First-principles data

| crystal | space group | system | method | remark | result |
|---|---|---|---|---|---|
| a-InGaZnO4 cooled at a rate of 270 × 10¹² K/s | - | In atom (neighbours O at 2.08, 2.11, 2.13, 2.16 and 2.18 Å; nearest metal Zn at 3.06 Å), defect-free, quenched sample 4 | HSE06 ΔSCF on r2SCAN geometries | not checked against measurements; a learned potential made the glass | indium 3d core-level binding energy minus its mean value in the film without defects 0.20 eV |
| zinc blende Si0.5Ge0.5 | F-43m | silicon-site vacancy adjacent to a phosphorus atom occupying a germanium lattice site (VSi–PGe), an ordered alloy, charge 0, spin 1/2, about Cs symmetry, nucleus: Si with 4 Ge at 2.39 to 2.41 Å, 2.4 Å from the atom with the most spin, mean of 2 alike | r2SCAN on HSE06 geometries | - | net unpaired spin inside the atomic Voronoi polyhedron 0.041 electrons |